Calculated properties

We ran r2SCAN+rVV10 on tetragonal zinc dibromide (I4_1/acd, No. 142) and found that its NN Zn–Br separation is 2.41 Å.
When YNiAl2 (Cmcm) is calculated with r2SCAN meta-GGA, the NN Ni–Al separation is 2.44 Å and the NN Y–Ni separation is 2.83 Å.
We ran r2SCAN meta-GGA on Tb(IO3)3 (P21/c) and found that its NN I–O separation is 1.81 Å and its NN Tb–O separation is 2.31 Å.
When TlLaCdCl6 (P-31c) is calculated with r2SCAN+rVV10, the NN Cd–Cl separation is 2.64 Å, the NN La–Cl separation is 2.80 Å and the NN Tl–Cl separation is 3.16 Å.
When Sr2CuIn3 (Fmmm) is calculated with r2SCAN meta-GGA, the NN Cu–In separation is 2.68 Å and the NN Sr–In separation is 3.44 Å.
When trigonal Hf3TiP4 (P3m1, No. 156) is calculated with r2SCAN meta-GGA, the NN Ti–P separation is 2.45 Å and the NN Hf–P separation is 2.55 Å.
When Y2HfPt2 (P4/mbm) is calculated with r2SCAN meta-GGA, the NN Hf–Pt separation is 2.70 Å and the NN Y–Pt separation is 2.96 Å.
We ran r2SCAN meta-GGA on langbeinite-type Cs2Ca2Be3F12 and found that its NN Be–F separation is 1.54 Å, its NN Ca–F separation is 2.23 Å and its NN Cs–F separation is 3.10 Å.
When monoclinic Ti2Pd4Au3 (C2/m, No. 12) is calculated with r2SCAN meta-GGA, the NN Pd–Au separation is 2.74 Å, the NN Ti–Pd separation is 2.76 Å and the NN Ti–Au separation is 2.78 Å.
We ran r2SCAN+rVV10 on monoclinic Na3Pu2SbSe6 (C2/m, No. 12) and found that its NN Sb–Se separation is 2.88 Å, its NN Pu–Se separation is 2.92 Å and its NN Na–Se separation is 2.99 Å.
When orthorhombic BaAu2In2 (Pnma, No. 62) is calculated with r2SCAN meta-GGA, the NN Au–In separation is 2.74 Å and the NN Ba–Au separation is 3.28 Å.
We ran r2SCAN+rVV10 on trigonal Zr3I2Br4 (P3m1, No. 156) and found that its NN Zr–Br separation is 2.76 Å and its NN Zr–I separation is 2.90 Å.
When rhombohedral Cs2NpNb3O12 (R-3m, No. 166) is calculated with r2SCAN meta-GGA, the NN Nb–O separation is 1.96 Å, the NN Np–O separation is 2.01 Å and the NN Cs–O separation is 3.25 Å.
We ran r2SCAN+rVV10 on monoclinic CdSnSbP (Cc, No. 9) and found that its NN Sn–P separation is 2.54 Å, its NN Cd–P separation is 2.56 Å and its NN Sn–Sb separation is 2.80 Å.
When hexagonal MgPt3Ga2 (P6/mmm, No. 191) is calculated with r2SCAN meta-GGA, the NN Pt–Ga separation is 2.57 Å and the NN Mg–Pt separation is 2.76 Å.
When orthorhombic MgIr2Al3 (Cmmm, No. 65) is calculated with r2SCAN meta-GGA, the NN Ir–Al separation is 2.52 Å and the NN Mg–Ir separation is 2.75 Å.